DFT results

formula; case; method; remark; result
bare β-Si3N4(0001); "reaction SiH3* → SiH2* + H* (further dissociation; following SiH3(NiPr2) → SiH3* + NiPr2*; the grafted Si is bonded to one N of the surface), 1.50 nm² cell"; r²SCAN+rVV10; charges from the smooth valence density; "transition-state Bader charge of the reacting nitrogen atom -2.11 e; transition-state Bader charge of the reacting silicon atom 2.63 e; transition-state Bader charge of the reacting hydrogen atom -0.71 e"
uncovered W(110) surface; "reaction NH2* → NH* + H* (ligand's decomposition on a metal; following NH3 → NH2* + H), periodic surface cell, 1.13 nm²"; r²SCAN+rVV10; -; "transition-state Bader charge of the reacting N atom -1.37 e; transition-state Bader charge of the reacting H atom 0.12 e"
clean InN (11-20) facet; "reaction H2O(g) → OH* + H* (dissociative adsorption; OH goes to the In atom and H to the N atom) at two bonded surface atoms (bare In and bare N), periodic surface cell, 1.40 nm²"; r²SCAN+rVV10; -; "transition-state Bader charge of the reacting N atom -1.52 e; transition-state Bader charge of the reacting In atom 1.58 e; transition-state Bader charge of the reacting O atom -1.20 e; transition-state Bader charge of the reacting H atom 0.56 e"